{"formula": "aqueous [Si(C2O4)2(H2O)2]", "case": "octahedral, singlet, ligand bound by 4 carboxyl O; ligand, in any protonation state: oxalate", "xc": "ωB97M-V/SMD//B3LYP-D4 with no outer waters", "lowest Wiberg bond order from Si to the ligand's carboxyl O": 0.52, "highest Wiberg bond order from Si to the ligand's carboxyl O": 0.54, "lowest Wiberg bond order from Si to water": 0.42, "highest Wiberg bond order from Si to water": 0.43}